DFT results

single Mo atom on free-standing ML 1H-MoS2 with a pair of nearest-neighbour vacant S columns was studied in r²SCAN+rVV10 (remark: not checked against measurements; a trap on the path costs more to leave; leaving the opening costs more), where its penetration barrier through the sheet from the landing site equals 1.46 eV.
single Cr atom on free-standing ML 1H-MoSe2 with a pair of nearest-neighbour vacant Se columns was studied in r²SCAN+rVV10 (remark: not checked against measurements; assumes that the spin changes freely; leaving the opening costs more), where its penetration barrier through the sheet from the landing site equals 0.24 eV and its penetration barrier through the sheet from the most stable site equals 0.34 eV.
Within r²SCAN+rVV10, one Sr atom on suspended single-layer 1H-MoSe2 with one O substituting for Se on the upper side (remark: not checked against measurements; assumes that the spin changes freely) is found to have an energy barrier for penetration through the sheet from above, measured from the landing site of 5.52 eV and a crossing barrier from the lower face to the upper face, with the landed adatom as initial state of 4.36 eV.
one vanadium atom on free-standing monolayer 1H-MoTe2 with oxygen in place of one tellurium of the upper face was studied in rev-vdW-DF2 on r²SCAN+rVV10 geometries (remark: not checked against measurements; a trap on the path costs more to leave; from below, a trap on the path costs more to leave), where its energy barrier for penetration through the sheet from above, measured from the landing site equals 1.25 eV and its crossing barrier from the lower face to the upper face, with the landed adatom as initial state equals 0.57 eV.
one Br atom on free-standing graphene with one O_4V_2 centre (a divacancy whose 4 rim atoms are O) was studied in RPBE-D3(0) on r²SCAN+rVV10 geometries (remark: r2SCAN+rVV10 missed the one such barrier measured; bonds of the sheet break open; the atom probably desorbs more easily than it passes; partly strain, at r2SCAN+rVV10's lattice constant), where its penetration barrier through the sheet from the landing site equals 3.32 eV.
one Zn atom on free-standing monolayer 1H-WSe2 with a vacancy of one W and three of its Se neighbours (cut from the upper face) was studied in r²SCAN+rVV10 (remark: not checked against measurements; leaving the opening costs more), where its energy barrier for penetration through the sheet from above, measured from the landing site equals 0.34 eV and its crossing barrier from the lower face to the upper face, with the landed adatom as initial state equals 0.20 eV.
one Se atom on free-standing graphene with a 21.8° tilt boundary of pentagons and heptagons was studied in rev-vdW-DF2 on r²SCAN+rVV10 geometries (remark: r2SCAN+rVV10 missed the one such barrier measured; bonds of the sheet break open; the atom probably desorbs more easily than it passes; partly strain, at r2SCAN+rVV10's lattice constant), where its penetration barrier through the sheet from the landing site equals 6.65 eV.
one Sb atom on free-standing monolayer 1H-MoTe2 with one Mo vacancy was studied in HSE06+rVV10 on r²SCAN+rVV10 geometries (remark: not checked against measurements; a trap on the path costs more to leave; leaving the opening costs more), where its penetration barrier through the sheet from the landing site equals 0.85 eV.
a lone Cl atom on free-standing graphene missing two adjacent carbon atoms was studied in RPBE-D3(0) on r²SCAN+rVV10 geometries (remark: r2SCAN+rVV10 missed the one such barrier measured; bonds of the sheet break open; partly strain, at r2SCAN+rVV10's lattice constant), where its penetration barrier through the sheet from the landing site equals 2.35 eV, its energy of the penetration transition state with respect to the isolated atom equals 1.03 eV, its through-sheet TS energy relative to ½ Cl2 equals 2.33 eV and its penetration TS energy referenced to an adatom on the defect-free sheet equals 2.02 eV.
Within RPBE on rev-vdW-DF2 geometries, one Cs atom on suspended single-layer 1H-NbS2 with two vertically aligned S vacancies, one per face (remark: not checked against measurements) is found to have a penetration barrier through the sheet from the landing site of 5.05 eV.
Within HSE06+rVV10 on r²SCAN+rVV10 geometries, one Mn atom adsorbed on 6% biaxially tensile-strained free-standing pristine monolayer h-BN (remark: not checked against measurements; assumes that the spin changes freely) is found to have a penetration barrier through the sheet from the landing site of 3.39 eV.
Within HSE06+rVV10 on r²SCAN+rVV10 geometries, single Hf atom on freestanding 1T-TiS2 monolayer with two S vacancies at nearest sites on opposite faces (remark: not checked against measurements; the empty opening is metastable; a trap on the path costs more to leave) is found to have a penetration barrier through the sheet from the landing site of 0.23 eV.
Nb/1H-WSe2 free-standing monolayer with two adjacent top-face Se monovacancies (one Nb atom) was studied in rev-vdW-DF2 on r²SCAN+rVV10 geometries (remark: not checked against measurements; the top is a crossing of two electronic states; from below, a trap on the path costs more to leave; leaving the opening costs more), where its energy barrier for penetration through the sheet from above, measured from the landing site equals 3.77 eV.
one N atom on free-standing graphene with a trivacancy was studied in r²SCAN+rVV10 (remark: r2SCAN+rVV10 missed the one such barrier measured; the atom falls into the opening, which then holds it; a hop in from further out wasn't calculated; leaving the opening costs more), where its penetration barrier through the sheet from the landing site equals 0.00 eV.
Within HSE06+rVV10 on r²SCAN+rVV10 geometries, one Cr atom adsorbed on 2% biaxially tensile-strained free-standing pristine monolayer h-BN (remark: not checked against measurements; assumes that the spin changes freely) is found to have a penetration barrier through the sheet from the landing site of 5.98 eV.
Within HSE06+rVV10 on r²SCAN+rVV10 geometries, one Zr atom on free-standing monolayer 1T-PtS2 with two S vacancies, one in each face and as close as they can be (remark: not checked against measurements; may not be converged; the empty opening is metastable; a trap on the path costs more to leave; leaving the opening costs more) is found to have a penetration barrier through the sheet from the landing site of 0.19 eV.